Calculated properties

Si(100)-p(2×2) (clean, buckled dimers), C atom (bonded to 2 H, and to 2 Si of the surface) of intact adsorbed CH2, adsorbed at a surface density of 0.85 × 10¹⁴ per cm²; r2SCAN+rVV10; C–H bond length 1.09 Å; shortest C–Si bond length to the surface 1.90 Å; maximum C–Si bond distance to the substrate 1.91 Å; height h above the top non-H atom of the adsorbate-free slab 1.1 Å
hydroxyl-covered monoclinic HfO2(-111) with OH densities of 2.3 nm⁻² (terminal) and 2.3 nm⁻² (bridging), C atom (bonded to 3 H and C) of intact adsorbed EtI, adsorbed at a surface density of 0.76 × 10¹⁴ per cm²; r2SCAN+rVV10; C–H bond length 1.09 Å; internuclear distance of the carbon-carbon bond 1.50 Å; height h above the top non-H atom of the adsorbate-free slab 1.9 Å
OH-terminated amorphous SiO2 (4.1 OH nm⁻²), C atom (in a molecule with no bond to the surface; bonded to 3 H and Ga; C-Ga 1.98 Å; one of 2 alike) of intact adsorbed GaMe3, adsorbed at a surface density of 0.69 × 10¹⁴ per cm²; r2SCAN+rVV10 (remark: one small patch, and a learned potential made the glass; the surface is metastable, as it has a lower form); C–H bond length 1.09 Å; height h above the top non-H atom of the adsorbate-free slab 1.2 Å
amorphous Al2O3 with 7.2 OH per nm², C atom (bonded to 2 H, C and N; one of 2 alike) of intact adsorbed trimethyl(pyrrolidino)silane, coverage 0.90 per nm²; r2SCAN+rVV10 (remark: one small patch, and a learned potential made the glass; the surface is metastable, as it has a lower form; a bond of the surface opens); C–H bond length 1.09 Å; internuclear distance of the carbon-carbon bond 1.52 Å; C–N bond length 1.53 Å; height h above the top non-H atom of the adsorbate-free slab 0.7 Å